Calculated properties

Calculations on AgO6VW in P-1 with r²SCAN yield a volume per atom of 13 Å^3/atom. With r2SCAN+U+rVV10, we obtain for lithium dimolybdate in C2/c a magnetic moment per atom of 0.0 μB per atom. Calculations on Al7KMgNb8O48Sr15 in R3m with r²SCAN yield a bulk elastic modulus of 177 GPa. Calculations on O6SbTiV in P42nm with r2SCAN+U yield a D_calc of 5.38 g/cm3 and an energy above the lowest-energy combination of other phases of 9 meV atom⁻¹. Calculations on F8In2Zn3 in C2/m with r2SCAN+rVV10 yield a formation energy of -2.3 eV atom⁻¹. Calculations on AlAu in P21/m with DFT-LDA yield a shear modulus G of 31 GPa and a modulus of elasticity in tension of 82 GPa. Calculations on KTiTaO5 in Pnma (pair: Ta Ti) with a learned potential yield a lowest two-atom swap energy from a machine-learned potential (MLIP-relaxed cells, no DFT relaxation) of 0.15 eV and a MLIP energy of the most stable alternative ordering relative to the crystal (smallest cells, or any cell if clearly below the crystal, relaxed with the MLIP but not DFT) of 6 meV atom⁻¹. Calculations on C1b CoMnSb with r²SCAN yield a calculated Eg of 0.0 eV. Calculations on As2Te2Se in R-3m with r²SCAN yield an electron DOS mass of 0.17 m0, a DOS effective mass md* for holes of 0.57 m0, an average hole effective mass (r2SCAN) of 0.27 m0, a minimum energy separation to the next conduction band for states near the CBM of 0.20 eV, a lightest principal electron mass of 0.10 m0 and an effective electron mass mn* in the direction of largest mass of 0.28 m0. With r²SCAN, we obtain for Ba3Y2Ag2O5Te2 in Cmc21 a volume per atom of 21 Å^3/atom. With r²SCAN, we obtain for Ba4Cs2Ge6Hf2N17Sc20 in I4/mmm a D_calc of 5.03 g/cm3, a cohesive energy Ec of 5.67 eV atom⁻¹ and a density of states at the Fermi level of 0.134 per eV per atom. With r²SCAN, we obtain for CuNiSi in P63/mmc a formation energy of -0.3 eV atom⁻¹. Calculations on ferroelectric LN in R3c with r²SCAN yield a hole self-trapping energy of 0.73 eV and an ε_STH − ε_VBM of 2.09 eV. With r²SCAN, we obtain for the (410) surface of Ru3OsGeSi3 in P21 (remark: may be polar) a surface formation energy of 2.2 J m⁻². Calculations on C4Hf3W in Pm-3m with r²SCAN yield a bulk elastic modulus of 278 GPa. With HSE06 with spin-orbit coupling, we obtain for Be4TeSe3 in P3m1 a calculated Eg of 2.6 eV.